Computed values

## the gas-phase dissociative electron attachment e⁻ + TaCl5(PH3) → TaCl5⁻ + PH3
PBE0-D3(BJ)//ωB97X-D3(BJ) results
remark: not checked against measurements
thermochemical threshold energy at 0 K: -1.81 eV

## InP in F4̄3m, under uniaxial tension along [221], all other stress components relaxed
r2SCAN results
remark: not checked against measurements
engineering tensile strain at the peak stress: 20 %

## H_i in a-In-Ga-Zn-O (In:Ga:Zn = 1:2:1), EF at CBM, ½H₂ as reference state, 171-atom structure no. 1
DD-PBE0 results
remark: a learned potential made the glass; not checked against measurements
formation energy at the most stable site (charge +1): -0.40 eV
formation energy at the most stable site (charge -1, counting only the hydride at -1): -0.03 eV

## 3C-SiC, silicon–carbon divacancy, 3C polytype, charge 0, spin 1, about C3v symmetry, nucleus: Si with 4 C at 1.88 to 1.89 Å, 4.65 Å from the atom with the most spin, mean of 3 alike
DD-PBE0 on HSE06 geometries results
net spin on the atom (in its Voronoi cell): 0.004 electrons